Computed values

Mn1 Os3 (space group Pmmm); r²SCAN; net magnetic moment μ: 0.00 μB per atom
Fe1 Ge1 H1 La1 (space group P4/nmm); r²SCAN; net magnetic moment μ: 0.00 μB per atom
As2 Ca1 Zn2 (space group P-3m1); rev-vdW-DF2; net magnetic moment μ: 0.00 μB per atom
Co7 Ni1 (space group Fm-3m); r²SCAN; net magnetic moment μ: 1.72 μB per atom
Ag1 N1 Y3 (space group Pm-3m); r²SCAN; net magnetic moment μ: 0.25 μB per atom
Ga7 La24 O48 V1 (space group Cm); r2SCANh (remark: the magnetic order is undecided); net magnetic moment μ: 0.03 μB per atom
Ba2Au3Pb5 (space group Ibam); r²SCAN; net magnetic moment μ: 0.00 μB per atom
Ho2 Tl3 (space group P4/m); r²SCAN (remark: 4f moments left out); net magnetic moment μ: 0.00 μB per atom
Al3 Hf2 Zn1 (space group P6_3/mmc); r²SCAN; net magnetic moment μ: 0.00 μB per atom
Pd1 Se2 Sn1 (space group Pmn2_1); r2SCAN+rVV10; net magnetic moment μ: 0.00 μB per atom
LiAgO (space group I4/mmm); r2SCAN+rVV10; net magnetic moment μ: 0.00 μB per atom
Ga2 Ni1 Zr6 (space group P-62m); r²SCAN (remark: the magnetic order is undecided); net magnetic moment μ: 0.08 μB per atom